We ran r2SCAN+rVV10 with HSE06 band edges on niobium digermanide (10-10) (P6222) on top of HZO(101) (P-1) [baddeleyite (-101)] (remark: this method failed a lab check: a barrier's change between two metals on one substrate) and found that its Schottky barrier to the conduction band is 1.39 eV and its Schottky barrier to the valence band is 3.98 eV.
When the copper(001)/hafnium silicate (101) interface is calculated with r2SCAN+rVV10 with HSE06 band edges, the Schottky barrier to the conduction band is 3.51 eV.
When Pm-3m NdCd(110) on R-3 MnTiO3(01-12) is calculated with r2SCAN+rVV10 with HSE06 band edges (remark: this method failed a lab check: a barrier's change between two metals on one substrate; 4f levels left out), the Schottky barrier to the conduction band is 0.744 eV and the Schottky barrier to the valence band is 2.61 eV.
We ran r2SCAN with HSE06 band edges on the Ga2AsP(110)/molybdenum interface (remark: this method failed a lab check: a barrier's change between two contacts on one III–V crystal; this method failed a lab check: a barrier's change between two nitrides or other such compounds on Si or Ge) and found that its Schottky barrier to the conduction band is 0.877 eV and its Schottky barrier to the valence band is 0.931 eV.
When the antimony(0001)–tin monoxide monolayer interface is calculated with r2SCAN+rVV10 with HSE06 band edges (remark: this method failed a lab check: a barrier's change between two contacts, against spectra), the Schottky barrier to the conduction band is 1.78 eV and the Schottky barrier to the valence band is 2.21 eV.
We ran r2SCAN+rVV10 with HSE06 band edges on titanium nitride (100) (Fm-3m) on top of lithium tantalate (11-20) (R3c) (remark: this method failed a lab check: a barrier's change between two metals on one substrate) and found that its Schottky barrier to the conduction band is 0.711 eV and its Schottky barrier to the valence band is 4.53 eV.
We ran r2SCAN+rVV10 with HSE06 band edges on P63/mmc Cr2AlC(0001) on Cm ScAl3N4(010) [wurtzite (11-20)] (remark: this method failed a lab check: a barrier's change between two metals on one substrate) and found that its Schottky barrier to the conduction band is 2.63 eV and its Schottky barrier to the valence band is 2.41 eV.
We ran r2SCAN+rVV10 with HSE06 band edges on titanium ditelluride (0001) (P-3m1) on top of beryllium telluride (110) (F-43m) (remark: this method failed a lab check: a barrier's change between two metals on one substrate) and found that its Schottky barrier to the conduction band is 1.76 eV and its Schottky barrier to the valence band is 0.628 eV.
When Pm-3m LaPd3(111) on 4H SiC(10-10) is calculated with r2SCAN+rVV10 with HSE06 band edges (remark: this method failed a lab check: a barrier's change between two metals on one substrate), the Schottky barrier to the conduction band is 1.94 eV and the Schottky barrier to the valence band is 1.20 eV.
We ran r2SCAN+rVV10 with HSE06 band edges on the nickel(111)–molybdenum disulfide monolayer interface (remark: this method failed a lab check: a barrier's change between two contacts, against spectra) and found that its Schottky barrier to the conduction band is 0.784 eV and its Schottky barrier to the valence band is 1.29 eV.
We ran r2SCAN+rVV10 with HSE06 band edges on chromium antimonide (10-11) (P63/mmc) on top of boron nitride (0001) (P63/mmc) (remark: this method failed a lab check: a barrier's change between two metals on one substrate) and found that its Schottky barrier to the conduction band is 1.63 eV and its Schottky barrier to the valence band is 3.89 eV.
We ran r2SCAN with HSE06 band edges on the SiGe(110)/Zr5Ge3 interface and found that its Schottky barrier to the conduction band is 0.384 eV and its Schottky barrier to the valence band is 0.650 eV.
We ran r2SCAN+rVV10 with HSE06 band edges on monolayer arsenene on Re(0001) (remark: this method failed a lab check: a barrier's change between two contacts, against spectra) and found that its Schottky barrier to the conduction band is 0.697 eV and its Schottky barrier to the valence band is 1.41 eV.
When PtCoO2(0001) (R-3m) on top of Y6WO12(10-11) (R-3) is calculated with r2SCAN+rVV10 with HSE06 band edges (remark: this method failed a lab check: a barrier's change between two metals on one substrate), the Schottky barrier to the conduction band is 1.17 eV and the Schottky barrier to the valence band is 3.25 eV.
We ran r2SCAN+rVV10 with HSE06 band edges on copper dialuminide (101) (I4/mcm) on top of Sr2Sn(001) (Pnma) (remark: this method failed a lab check: a barrier's change between two metals on one substrate) and found that its Schottky barrier to the conduction band is 0.428 eV and its Schottky barrier to the valence band is 0.0994 eV.
When calcium(100) (Fm-3m) on top of Ca4As2O(001) (I4/mmm) is calculated with r2SCAN+rVV10 with HSE06 band edges (remark: this method failed a lab check: a barrier's change between two metals on one substrate), the Schottky barrier to the conduction band is 0.0437 eV and the Schottky barrier to the valence band is 1.82 eV.